Calculated properties

* InGeS3 (C2/m), electrons: HSE06+SOC Seebeck coefficient at 300 K (doping 1e+18 per cm³) -436 μV/K, Seebeck coefficient at 300 K (doping 1e+19 per cm³) -245 μV/K, Seebeck coefficient at 300 K (doping 1e+20 per cm³) -102 μV/K, Seebeck coefficient at 300 K (doping 1e+21 per cm³) -17 μV/K
* WO2F2 (Cmcm), electrons: r²SCAN+SOC Seebeck coefficient at 300 K (doping 1e+18 per cm³) -584 μV/K, Seebeck coefficient at 300 K (doping 1e+19 per cm³) -386 μV/K, Seebeck coefficient at 300 K (doping 1e+20 per cm³) -189 μV/K, Seebeck coefficient at 300 K (doping 1e+21 per cm³) -35 μV/K
* Sn2GeF6 (No. 2), positive charge carriers (holes): HSE06+SOC Seebeck coefficient at 300 K (doping 1e+18 per cm³) 632 μV/K, Seebeck coefficient at 300 K (doping 1e+19 per cm³) 434 μV/K, Seebeck coefficient at 300 K (doping 1e+20 per cm³) 240 μV/K, Seebeck coefficient at 300 K (doping 1e+21 per cm³) 70 μV/K
* ordered Mg0.125Zn0.875O (No. 8), mobile electrons: r²SCAN+SOC Seebeck coefficient at 300 K (doping 1e+18 per cm³) -304 μV/K, Seebeck coefficient at 300 K (doping 1e+19 per cm³) -129 μV/K, Seebeck coefficient at 300 K (doping 1e+20 per cm³) -35 μV/K